Calculated properties

Zr₃Ag₂Al₇ (space group R-3m, rhombohedral) / DFT-r2SCAN / ⟨V_Bader⟩(Zr) 17.3 Å3 / ⟨V_Bader⟩(Ag) 23.7 Å3 / ⟨V_Bader⟩(Al) 15.7 Å3